First-principles data

dissociative electron attachment to gas-phase SF₅Cl yielding SF₅⁻ + Cl by PBE0-D3(BJ)//ωB97X-D3(BJ) (remark: not checked against measurements) -> thermochemical threshold Eth(0 K) -1.49 eV
reaction PH(NH₂)(g) + e⁻ → PH(g) + NH₂⁻(g) by B2GP-PLYP-D3(BJ)//ωB97X-D3(BJ) (remark: not checked against measurements; a structure keeps a stray imaginary mode) -> thermochemical threshold Eth(0 K) 2.60 eV
reaction InCl₃(g) + e⁻ → InCl₂⁺(g) + Cl(g) + 2e⁻ by CCSD(T)//ωB97X-D3(BJ) (remark: not checked against measurements) -> thermochemical threshold Eth(0 K) 11.80 eV
reaction GeI₃(g) + e⁻ → GeI₂⁺(g) + I⁻(g) + e⁻ by B2GP-PLYP-D3(BJ)//ωB97X-D3(BJ) (remark: not checked against measurements) -> thermochemical threshold Eth(0 K) 7.07 eV
gas-phase ion-pair process e⁻ + C₂H₃ → CH₂⁺ + CH⁻ + e⁻, parent molecule: vinyl radical by PBE0-D3(BJ)//ωB97X-D3(BJ) (remark: not checked against measurements) -> thermochemical threshold Eth(0 K) 16.26 eV
electron-attachment-induced cleavage of vapor-phase CH₂FI into neutral CH₂I and the atomic fluorine anion by PBE0-D3(BJ)//ωB97X-D3(BJ) (remark: not checked against measurements) -> thermochemical threshold Eth(0 K) 1.29 eV
gas-phase dissociative electron attachment e⁻ + Sn(OH)(dmamp) → Sn(OH)⁻ + dmamp, dmamp: 1-dimethylamino-2-methyl-2-propoxo by B2GP-PLYP-D3(BJ)//ωB97X-D3(BJ) (remark: not checked against measurements) -> thermochemical threshold Eth(0 K) 3.63 eV
ionizing electron–SiH(OH)₃ collision producing SiH(OH)₂ + OH⁺ + 2e in the gas phase by B2GP-PLYP-D3(BJ)//ωB97X-D3(BJ) (remark: not checked against measurements) -> thermochemical threshold Eth(0 K) 18.67 eV
Mo(CO)⁻ + NO channel of dissociative attachment to Mo(CO)(NO) in the gas phase by r2SCAN-D4//ωB97X-D3(BJ) (remark: not checked against measurements; a ground state's spin is unsure) -> thermochemical threshold Eth(0 K) 2.50 eV
the gas-phase ion-pair formation e⁻ + SH(OiPr) → SH⁻ + OiPr⁺ (rearranged) + e⁻ by CCSD(T)//ωB97X-D3(BJ) (remark: not checked against measurements) -> thermochemical threshold Eth(0 K) 6.03 eV
the gas-phase dissociative ionization e⁻ + ZnH(OEt) → Zn(OEt)⁺ + H + 2 e⁻ by ωB97M-V//ωB97X-D3(BJ) (remark: not checked against measurements) -> thermochemical threshold Eth(0 K) 11.64 eV
ionizing electron–FeO(OH)₂ collision producing FeO(OH) + OH⁺ + 2e in the gas phase by B2GP-PLYP-D3(BJ)//ωB97X-D3(BJ) (remark: not checked against measurements; the double hybrid and the other functionals disagree; spin-contaminated; a ground state's spin is unsure) -> thermochemical threshold Eth(0 K) 14.82 eV
appearance of F⁺ from gaseous MoF₅Cl under electron impact (co-products: MoF₄Cl + 2 e⁻) by B2GP-PLYP-D3(BJ)//ωB97X-D3(BJ) (remark: not checked against measurements) -> thermochemical threshold Eth(0 K) 20.86 eV
appearance of H⁺ from gaseous LaH₂(NH₂) under electron impact (co-products: LaH(NH₂) + 2 e⁻) by r2SCAN-D4//ωB97X-D3(BJ) (remark: not checked against measurements) -> thermochemical threshold Eth(0 K) 16.46 eV
gas-phase dissociative ionization e⁻ + TaMeCl → TaCl⁺ + CH3 + 2 e⁻ by B2GP-PLYP-D3(BJ)//ωB97X-D3(BJ) (remark: not checked against measurements; a ground state's spin is unsure) -> thermochemical threshold Eth(0 K) 10.43 eV
gas-phase dissociative electron attachment e⁻ + ZrF4(NMe3) → ZrF3(NMe3) + F⁻ by PBE0-D3(BJ)//ωB97X-D3(BJ) (remark: not checked against measurements) -> thermochemical threshold Eth(0 K) 3.39 eV